Computed values

Formula	Symmetry	Case	Functional	Boron–oxygen bond distance in the defect center [Å]
monoclinic HfO2	P21/c	interstitial B, charge -1, C1 symmetry	HSE06 at r²SCAN's lattice	1.401